DFT results

GW (G₀W₀@HSE06) predicts that trigonal YTlPbI₆ [P312] has a calculated electronic band gap of 4.68 eV. DFT (r2SCAN) gives rhombohedral Na₃MoO₃F₃ [R3] (biaxially strained by -4.5% in the (0001) plane) a calculated electronic band gap of 4.46 eV. r²SCAN+rVV10 predicts that tetragonal Sr₂PtCoSi₂ [P4̄m2] has a calculated electronic band gap of 0.00 eV. HISS gives trigonal ZrPt₂S₂Se₄ [P3m1] (+3% shear deformation between [112̄0] and [11̄00]) (remark: doubtful) a calculated electronic band gap of 0.26 eV. rSCAN predicts that BaSrCa2Sb2O [I4mm] (-2.4% biaxial strain in the (001) plane) has a calculated electronic band gap of 0.85 eV. hybrid DFT (HSE06) predicts that tetragonal Pt₂CdCu [P4mm] has a calculated electronic band gap of 0.00 eV. hybrid DFT (HSE06) predicts that tetragonal Cs₂TeCl₂Br₄ [I4/mmm] (in the unit cell of Rb₂TeCl₂Br₄) has a calculated electronic band gap of 2.80 eV. DFT (LDA) predicts that orthorhombic Al₂BiSbO₈ [Immm] has a calculated electronic band gap of 0.44 eV.